First-principles data

Calculations on a (10-11)-oriented surface of trigonal F₆Li₂Zr (F termination above F) with r2SCAN yield a vertical relaxation of surface fluorine (negative towards the centre of the slab) of -0.01 Å.